crystal	space group	system	theory	remark	defect formation enthalpy ΔH_f [eV]
WPt9In2	P4/mmm	neutral Pt vacancy (site 2 of 4), 24-atom cell, from the pure elements	PBEsol	-	0.85
NbFePd14	#123	neutral Pd vacancy (site 3 of 5), 32-atom host supercell, chemical potentials taken from the elemental phases	HSE06	doubtful: it includes the strain energy of another functional's geometry	1.66
Ba2Au3Sn4As	P-4m2	neutral Sn vacancy (site 2 of 3), 30-atom cell, from the pure elements	r2SCAN+SOC	doubtful: it includes the strain energy of another functional's geometry	1.03
La4InTe3	#139	neutral interstitial In, 32-atom host supercell, chemical potentials taken from the elemental phases	r2SCAN	-	2.65